Calculated properties

We ran HSE06 on BaSnGeSbAs (Pmm2) and found that its theoretical direct band gap is 0.44 eV, its mass density is 5.52 g/cm^3 and its decomposition energy (negative if stable) is 48 meV/atom.